DFT results

Task: estimate the DFT (r2SCAN) result for Ca₂NF (R3m).
Answer: average Bader volume per Ca atom 13.2 Å^3, average Bader volume per N atom 18.7 Å^3 and average Bader volume per F atom 17.4 Å^3

Q: What does r2SCAN+U+rVV10 give for NaTl2MnCl6 (I4/m)?
A: The m* of holes parallel to the (001) plane is 2.7 m0 and the c-axis hole effective mass is 2.6 m0.

Q: What does r2SCAN+U give for MnSrF₅ (C2/c)?
A: The elastic modulus c46 is -9.9 GPa.

Q: What does DFT (r2SCAN) give for LaPd6Pt6 (Immm)?
A: The reflectance (λ = 450 nm) is 58 %, the reflectance (λ = 550 nm) is 61 %, the reflectance (λ = 633 nm) is 64 % and the reflectance (λ = 650 nm) is 65 %.

Q: What does r2SCAN+rVV10 give for Nb₂CuSe₄S₂ (C2/m)?
A: The elastic modulus c44 is 20.5 GPa, the elastic modulus c55 is 12.4 GPa, the elastic modulus c66 is 7.2 GPa, the elastic modulus c15 is 1.0 GPa, the elastic modulus c25 is 2.8 GPa and the elastic modulus c35 is 16.7 GPa.

Q: What does r2SCAN+rVV10 give for UTm₂Sr₃P₆ (C2/m)?
A: The dNN(U–P) is 2.69 angstrom, the dNN(Tm–P) is 2.81 angstrom and the dNN(Sr–P) is 3.03 angstrom.

Task: estimate the r2SCAN+rVV10 result for BaIrSb2 (R-3m).
Answer: average volume per atom 26.9 Å³/atom

Task: estimate the DFT (r2SCAN) result for IrRuLuBa₃O₉ (P6₃mc).
Answer: occupation n_5p per Ba atom 5.9, centre of gravity of the occupied Ba 5p states with respect to the top of the valence band -12.12 eV, occupation n_5d per Lu atom 1.4, centre of gravity of the occupied Lu 5d states with respect to the top of the valence band -3.85 eV, occupation n_4f per Lu atom 14 and centre of gravity of the occupied Lu 4f states with respect to the top of the valence band -2.90 eV

Task: estimate the r2SCAN+U result for PuMnBa₂O₆ (Fm3̄m).
Answer: ΔHf -2.95 eV per atom

Q: What does DFT (r2SCAN) give for PdIr₉W₂ (P4/mmm)?
A: The interband ε2 at 3 eV is 27 and the interband ε2 at 5 eV is 10.

Q: What does r2SCAN+U give for V₃LiO₃F₇ (P1)?
A: The average Bader volume per Li atom is 3.3 Å^3, the average Bader volume per V atom is 7.0 Å^3, the average Bader volume per O atom is 14.6 Å^3 and the average Bader volume per F atom is 14.2 Å^3.

Task: estimate the DFT (r2SCAN) result for VNaCl₂F₄ (C2/m).
Answer: mean net atomic charge of Na from Bader analysis 0.92 e, mean net atomic charge of V from Bader analysis 2.44 e, mean net atomic charge of Cl from Bader analysis -0.45 e and mean net atomic charge of F from Bader analysis -0.62 e

Q: What does r2SCAN+U+rVV10 give for MnMgNaBr₅ (C2/c)?
A: The occupation n_3d per Mn atom is 5.2, the centre of gravity of the occupied Mn 3d states with respect to the top of the valence band is -2.87 eV, the occupation n_4p per Br atom is 5.7 and the centre of gravity of the occupied Br 4p states with respect to the top of the valence band is -1.62 eV.

Task: estimate the DFT (r2SCAN) result for Pu₂C₂I (C2/c).
Answer: EFG Vzz (C) -3.45 ×10²¹ V/m², asymmetry parameter of the electric field gradient at C 0.34, EFG Vzz (I) 13.2 ×10²¹ V/m², asymmetry parameter of the electric field gradient at I 0.62, unsigned quadrupole coupling constant (QCC) of I 219 MHz and highest pure quadrupole resonance frequency of iodine 61.8 MHz

Q: What does DFT (r2SCAN) give for Au₄Ag₃Pt (I4/mmm)?
A: The electronic DOS at the Fermi energy is 0.28 per eV per atom.

Q: What does r2SCAN+U give for quadruple perovskite Ru₄Cu₃PrO₁₂?
A: The plasma energy ħω_p is 2.01 eV, the rms Fermi velocity ⟨v_F²⟩^(1/2) is 2.46 ×10⁵ m/s, the λ × ρ0 is 32.3 ×10⁻¹⁶ Ω m² and the transport spin polarization is -100 %.